DFT results

r2SCAN meta-GGA gives a substitutional Cl dopant in cubic diamond (carbon) (M_tot = 2 μ_B at q = +1, M_tot = 3 μ_B at q = 0) (remark: the spin is unsure) a mass-weighted displacement ΔQ between charge states +1 and 0 of 1.30 amu^½ Å and a maximum atomic displacement between charge states +1 and 0 of 0.14 Å.
PBEsol on r2SCAN geometries predicts that Hf diffusion via vacancies in molybdenum mononitride (#62) (Mo-site substitution plus Mo vacancy, b < c < a cell convention) (remark: not checked against measurements; the perfect host can distort, which makes this less sure; a structure wasn't relaxed in its final electronic state) has a solute–vacancy binding energy (positive = attractive) of 0.34 eV.
r2SCAN on r2SCAN+rVV10 geometries gives an F atom (in F5W; bonded to W; F-W 1.88 Å; one of 4 alike) of the adsorbed product of the step S-H* + WF6 → S-WF5* + HF on Ge(100)-(2×1), with one SH and one H on each dimer, and every SH on the same side of the row (coverage 0.78 per nm²) (remark: the product may have lower forms) a Bader atomic charge q(F) in the electronic ground state of -0.65 e and a difference between the highest and lowest initial-state F 1s shifts of like atoms of 0.14 eV.
r2SCAN on HSE06 geometries predicts that Au on Si's site in 4H-SiC (P63mc) (4H polytype, charge -1, spin 1, on the hexagonal site of Si, about Cs symmetry, nucleus: Si with 4 C at 1.81 to 1.90 Å, 3.06 Å from the atom with the most spin, mean of 3 alike) (remark: the ground state is unsure; the isotropic part lacks core polarization) has a ²⁹Si a_iso of -7.93 MHz and an anisotropic ²⁹Si hyperfine constant b (A∥ = a + 2b) of -0.68 MHz.